Calculated properties

Calculations on Ni3InSn2 in R32 with r²SCAN yield an average volume per atom of 17 Å^3/atom.